First-principles data

When Na4Ga3Ge3O12Cl (P-43n, cubic) is calculated with r2SCAN meta-GGA, the hydrostatic piezoelectric strain constant is 0.0 pC/N, the max. piezoelectric shear coefficient d_shear is 6.8 pC/N and the maximum thickness-shear electromechanical coupling coefficient k² is 2.5 %.

When langasite-type Sr3Ga2Ge4O14 is calculated with r2SCAN meta-GGA, the hydrostatic piezoelectric strain constant is 0.0 pC/N, the max. piezoelectric shear coefficient d_shear is 8.7 pC/N and the maximum thickness-shear electromechanical coupling coefficient k² is 3.5 %.

We ran r2SCAN meta-GGA on KGeIO6 (P312, trigonal) and found that its hydrostatic piezoelectric strain constant is 0.0 pC/N, its max. piezoelectric shear coefficient d_shear is 1.8 pC/N and its maximum thickness-shear electromechanical coupling coefficient k² is 0.0 %.

When Sr2H2IBr (P4mm, tetragonal) is calculated with r²SCAN+rVV10, the hydrostatic piezoelectric strain constant is 1.9 pC/N, the minimum principal converse piezoelectric coefficient d with the field along the polar axis is -2.7 pC/N, the max. piezoelectric shear coefficient d_shear is 5.2 pC/N and the maximum thickness-shear electromechanical coupling coefficient k² is 0.2 %.